Crystal & Symmetry & System & Functional & Mean outward displacement of first-shell atoms from the defect site [Å] & max. displacement of host atoms [Å] \\
\hline
ytterbium oxysulfide & #164 & neutral oxygen vacancy, 30-atom cell & DFT (r2SCAN) & 0.205 & 0.272 \\
BaCa3Al8 & #8 & neutral aluminum vacancy (site 1 of 6), 36-atom cell & DFT (r2SCAN) & 0.093 & 0.198 \\